Computed values

Hf-Ag-Zn compound HfAg₄Zn₅ (P4/mmm), (110) surface plane, film thickness 6.5 Å by PET-MAD-S 1.6 (machine-learned potential) → specific surface energy 1.2 J/m2
yttrium tungsten oxide YWO₄ (C2/c), (010) surface plane, film thickness 10.9 Å by HISS (remark: doubtful: it includes the strain energy of another functional's geometry) → specific surface energy 0.5 J/m2
Pd2NiAu (R-3m), (10-10) surface, 4.8 Å film by EAM (force field) → specific surface energy 1.5 J/m2
Y₄N₂S₂Se(010) surface (C2/m), film thickness 5.7 Å by HISS (remark: doubtful: it includes the strain energy of another functional's geometry) → specific surface energy 1.3 J/m2
RuAsSe(001) surface (P2₁/c), film thickness 14.1 Å by PET-OMat-S (machine-learned potential) → specific surface energy 0.9 J/m2
hafnium dodecaboride(001) surface (Fm3̄m), film thickness 7.3 Å by PET-OMAD-S (machine-learned potential) → specific surface energy 3.5 J/m2
Mg₂Zn₃S₄Se(010) surface (Imm2), film thickness 7.8 Å by MACE-MPA-0+D3(BJ) (machine-learned potential) → specific surface energy 0.7 J/m2
Sr₂ZnPBi(010) surface (P2₁/m), film thickness 4.5 Å by HISS+SOC (remark: doubtful: it includes the strain energy of another functional's geometry) → specific surface energy 0.7 J/m2
pyrite-type PbO2 (Pa-3), (001) surface, 5.4 Å film by DFT (PBEsol) → specific surface energy 1.0 J/m2
RbSbTe₂(112̄0) surface (R3m), film thickness 6.7 Å by PET-MAD-S 1.6 (machine-learned potential) → specific surface energy 0.3 J/m2
orthorhombic TlO4Cl (Pnma), (001) surface, 3.7 Å film by SevenNet-0 (machine-learned potential) → specific surface energy 0.1 J/m2
TaIrZn2 (F-43m), (110) surface, 6.5 Å film by DFT (PBEsol) → specific surface energy 2.0 J/m2
La-Ni-Ga compound LaNiGa (P6₃/mmc), (112̄0) surface plane, film thickness 8.5 Å by hybrid DFT (HSE06) (remark: doubtful: it includes the strain energy of another functional's geometry) → specific surface energy 1.1 J/m2
YRu2GeSi (I4mm), (100) surface, 8.3 Å film by optB88-vdW (remark: doubtful: it includes the strain energy of another functional's geometry) → specific surface energy 2.1 J/m2
scandium indium gallium nitride Sc₂In₂GaN₅ (C2/m), (100) surface plane, film thickness 9.2 Å by r²SCAN+SOC → specific surface energy 2.7 J/m2
ruthenium palladium phosphide RuPdP (F4̄3m), (110) surface plane, film thickness 3.9 Å by SCAN+rVV10 (remark: doubtful: it includes the strain energy of another functional's geometry) → specific surface energy 2.0 J/m2
tantalum boride Ta₃B₂ (P4/mbm), (101) surface plane, film thickness 7.2 Å by DFT (r2SCAN) → specific surface energy 3.8 J/m2
YCrO3 (Pnma), (001) surface, 7.8 Å film by DFT (PBEsol) (remark: not the ground state) → specific surface energy 1.7 J/m2
ordered MgSe₀.₅Te₀.₅(110) surface (P4/mmm), film thickness 8.6 Å by mBEEF → specific surface energy 0.2 J/m2
Ta-Nb-Mo compound TaNb₂Mo₃ (Pmma), (100) surface plane, film thickness 9.1 Å by DFT (PBEsol) → specific surface energy 2.7 J/m2
BaMnPF(100) surface (P4/nmm), film thickness 7.9 Å by r²SCAN+rVV10 → specific surface energy 0.9 J/m2
W-Rh compound WRh (Pmma), (100) surface plane, film thickness 11.0 Å by DFT (r2SCAN) → specific surface energy 2.6 J/m2
Pd-Cu-Ga compound Pd₃CuGa₂ (Ibam), (010) surface plane, film thickness 19.7 Å by hybrid DFT (HSE06) (remark: doubtful: it includes the strain energy of another functional's geometry) → specific surface energy 1.1 J/m2
In₅NP₂Sb₂(112̄0) surface (R3m), film thickness 4.2 Å by DFT (r2SCAN) → specific surface energy 0.3 J/m2
titanium molybdenum carbide Ti₃MoC₃ (Cmcm), (001) surface plane, film thickness 4.3 Å by DFT (PBEsol) → specific surface energy 2.0 J/m2
Ta2PtAl3 (P63/mmc), (10-10) surface, 8.9 Å film by EAM (force field) → specific surface energy 1.4 J/m2
NbRu2Fe (P4/mmm), (110) surface, 8.8 Å film by hybrid DFT (HSE06) (remark: doubtful: it includes the strain energy of another functional's geometry) → specific surface energy 2.6 J/m2
In3GaNAs3 (Cm), (010) surface, 6.0 Å film by HSE12s (remark: doubtful: it includes the strain energy of another functional's geometry) → specific surface energy 0.5 J/m2
Hf-Ir-Sn compound HfIrSn (F4̄3m), (110) surface plane, film thickness 11.1 Å by hybrid DFT (HSE06) (remark: doubtful: it includes the strain energy of another functional's geometry) → specific surface energy 1.6 J/m2
MoCS(010) surface (Cmc2₁), film thickness 20.2 Å by DFT-LDA (remark: doubtful: it includes the strain energy of another functional's geometry) → specific surface energy 1.2 J/m2
Zr-Rh-Au compound Zr₂Rh₂Au (P4/mbm), (100) surface plane, film thickness 7.3 Å by DFT (PBEsol) (remark: doubtful: the cells may differ in a second way, such as a distortion that only some of them made, so their differences needn't come from the stated change) → specific surface energy 2.0 J/m2
Pd2Au3In2 (C2/m), (100) surface, 8.6 Å film by DFT (r2SCAN) → specific surface energy 1.2 J/m2